* gas-phase silylation TS for MoOCl<sub>4</sub> + SiH<sub>2</sub>Cl<sub>2</sub> → MoO(SiHCl<sub>2</sub>)Cl<sub>3</sub> + HCl, singlet path: ωB97X-V unsigned imaginary frequency ν<sub>i</sub> 949 cm^-1, Mo–H distance for the extra bond between the two reactants 1.95 Å, MBO(Mo–H) for the additional bond between reactants 1 and 2 0.24, sum of Hirshfeld atomic charges Σq over the fragment from reactant 1 -0.06 e
* TS(MoOF<sub>4</sub> + H<sub>2</sub>O → Mo(OH)<sub>2</sub>F<sub>4</sub>, gas-phase addition), singlet path: ωB97X-D3(BJ) unsigned imaginary frequency ν<sub>i</sub> 1450 cm^-1, sum of Hirshfeld atomic charges Σq over the fragment from reactant 1 -0.06 e
* transition state for gas-phase oxidative addition of CH<sub>3</sub>CH<sub>2</sub>I to W(CO)<sub>5</sub> to give W(C<sub>2</sub>H<sub>5</sub>)I(CO)<sub>5</sub>, singlet path: ωB97X-D3(BJ) unsigned imaginary frequency ν<sub>i</sub> 412 cm^-1, sum of Hirshfeld atomic charges Σq over the fragment from reactant 1 -0.11 e
* transition state of the gas-phase reaction Mo(MeCp)(CO)2(NO) + Si(NH2)4 → Mo(NH2)(CO)2(NO) + Si(NH2)3(cyclo[C(CH3)CHCHCHCH]), singlet path, step 1 of 2; second reactant: a molecular model of an amino group; surface modeled: silicon nitride: ωB97X-D3(BJ) (remark: another of the model's groups binds in the highest saddle, which may lie too low) unsigned imaginary frequency ν<sub>i</sub> 110 cm^-1, Mo–N distance for the extra bond between the two reactants 2.26 Å, MBO(Mo–N) for the additional bond between reactants 1 and 2 0.45, sum of Hirshfeld atomic charges Σq over the fragment from reactant 1 0.02 e
* transition state of the gas-phase silylation TiCpCl3 + SiH4 → Ti(SiH3)CpCl2 + HCl, singlet path: ωB97X-D3(BJ) unsigned imaginary frequency ν<sub>i</sub> 381 cm^-1, sum of Hirshfeld atomic charges Σq over the fragment from reactant 1 0.03 e
* the transition state of the gas-phase reaction Si(CH3)2(N(CH3)2)2 + Si(OH)(OSiH3)3 → Si(OH)(CH3)2(N(CH3)2) + Si(OSiH3)3(N(CH3)2), singlet path; second reactant: a molecular model of a lone silanol; surface modeled: silica: ωB97X-D3(BJ) unsigned imaginary frequency ν<sub>i</sub> 69 cm^-1, sum of Hirshfeld atomic charges Σq over the fragment from reactant 1 0.18 e
* TS(MoO<sub>2</sub>Cl<sub>2</sub> + CH<sub>3</sub>OH → MoO(CH<sub>3</sub>O)(OH)Cl<sub>2</sub>, gas-phase addition), singlet path: ωB97X-D3(BJ) unsigned imaginary frequency ν<sub>i</sub> 1355 cm^-1, sum of Hirshfeld atomic charges Σq over the fragment from reactant 1 -0.02 e
* transition state of the gas-phase reaction C6H5NH2 + Si(O)(OSiH3)2 → Si(OH)(OSiH3)2(NHC6H5), singlet path; second reactant: a molecular model of a silanone, which is an Si=O; surface modeled: silica: ωB97X-D3(BJ) unsigned imaginary frequency ν<sub>i</sub> 1441 cm^-1, sum of Hirshfeld atomic charges Σq over the fragment from reactant 1 0.26 e
* transition state of the gas-phase reaction Ru(C2H5)Cp(CO)2 + SiF(OSiH3)3 → RuCpF(CO)2 + Si(OSiH3)3(CH2CH3), singlet path; second reactant: a molecular model of a fluoride; surface modeled: silica: ωB97X-D3(BJ) unsigned imaginary frequency ν<sub>i</sub> 145 cm^-1, sum of Hirshfeld atomic charges Σq over the fragment from reactant 1 0.58 e
* gas-phase TS connecting the reactants C<sub>6</sub>H<sub>5</sub>NH<sub>2</sub> and Si(OCH<sub>3</sub>)(OSiH<sub>3</sub>)<sub>3</sub> with the products CH<sub>3</sub>OH and Si(OSiH<sub>3</sub>)<sub>3</sub>(NHC<sub>6</sub>H<sub>5</sub>), singlet path; second reactant: a molecular model of a methoxy group; surface modeled: silica: ωB97X-D3(BJ) unsigned imaginary frequency ν<sub>i</sub> 164 cm^-1, sum of Hirshfeld atomic charges Σq over the fragment from reactant 1 0.47 e
* the transition state of the gas-phase abstraction InCl3 + SiH3 → InCl2 + SiH3Cl, doublet path: ωB97X-D3(BJ) unsigned imaginary frequency ν<sub>i</sub> 178 cm^-1, In–Si distance for the extra bond between the two reactants 2.74 Å, MBO(In–Si) for the additional bond between reactants 1 and 2 0.52, sum of Hirshfeld atomic charges Σq over the fragment from reactant 1 -0.10 e, total spin population on the atoms of the first reactant 0.64
* transition state of the gas-phase abstraction Co(tmeda)Cl2 + H → Co(tmeda)Cl + HCl, triplet path; tmeda: tetramethylethylenediamine: ωB97X-D3(BJ) unsigned imaginary frequency ν<sub>i</sub> 34 cm^-1, Co–H distance for the extra bond between the two reactants 1.76 Å, MBO(Co–H) for the additional bond between reactants 1 and 2 0.22, sum of Hirshfeld atomic charges Σq over the fragment from reactant 1 -0.09 e, total spin population on the atoms of the first reactant 2.01